Computed values

compound  case  method  remark  result
H–Co pair (neutral atoms, isolated)  lowest potential curve found, separated-atom asymptote set to zero  scalar-relativistic PBE0  not checked against measurements  interaction energy (1.2 Å apart) -1.300 eV
Ga–Y pair (neutral atoms, isolated)  lowest potential curve found, separated-atom asymptote set to zero  scalar-relativistic ωB97M-V  not checked against measurements  interaction energy (0.7 Å apart) 588.2 eV; interaction energy (0.8 Å apart) 346.7 eV; interaction energy (0.9 Å apart) 216.5 eV; interaction energy (1 Å apart) 140.2 eV; interaction energy (1.1 Å apart) 92.47 eV; interaction energy (1.2 Å apart) 61.45 eV
K–W pair (neutral atoms, isolated)  lowest potential curve found, separated-atom asymptote set to zero  scalar-relativistic ωB97M-V  not checked against measurements; lacks spin-orbit coupling, which matters here  interaction energy (2.8 Å apart) -1.141 eV
Mn–Ba pair (neutral atoms, isolated)  lowest potential curve found, separated-atom asymptote set to zero  scalar-relativistic MP2  not checked against measurements  interaction energy (0.4 Å apart) 4081.6 eV; interaction energy (0.45 Å apart) 2918.3 eV; interaction energy (0.5 Å apart) 2085.6 eV; interaction energy (0.6 Å apart) 1124.2 eV; interaction energy (0.7 Å apart) 659.0 eV; interaction energy (0.8 Å apart) 405.7 eV
an isolated pair of neutral K and Sr atoms  lowest electronic state found, relative to the separate atoms  scalar-relativistic r2SCAN  not checked against measurements  interaction energy (1.2 Å apart) 70.29 eV; interaction energy (1.3 Å apart) 49.97 eV; interaction energy (1.4 Å apart) 36.07 eV; interaction energy (1.5 Å apart) 26.31 eV; interaction energy (1.6 Å apart) 19.35 eV; interaction energy (1.8 Å apart) 10.70 eV
O–P pair (neutral atoms, isolated)  lowest potential curve found, separated-atom asymptote set to zero  scalar-relativistic MP2  not checked against measurements  interaction energy (0.35 Å apart) 826.9 eV; interaction energy (0.4 Å apart) 585.2 eV; interaction energy (0.45 Å apart) 427.5 eV; interaction energy (0.5 Å apart) 321.8 eV; interaction energy (0.6 Å apart) 197.0 eV; interaction energy (0.7 Å apart) 122.9 eV
an isolated pair of neutral Re and Bi atoms  lowest electronic state found, relative to the separate atoms  scalar-relativistic LDA  not checked against measurements; lacks spin-orbit coupling, which matters here  interaction energy (2 Å apart) 0.507 eV; interaction energy (2.2 Å apart) -2.546 eV; interaction energy (2.4 Å apart) -3.288 eV
an isolated pair of neutral N and Nb atoms  lowest electronic state found, relative to the separate atoms  scalar-relativistic LDA  not checked against measurements  interaction energy (1 Å apart) 30.30 eV; interaction energy (1.1 Å apart) 13.59 eV; interaction energy (1.2 Å apart) 3.676 eV; interaction energy (1.3 Å apart) -2.166 eV; interaction energy (1.4 Å apart) -5.499 eV; interaction energy (1.5 Å apart) -7.218 eV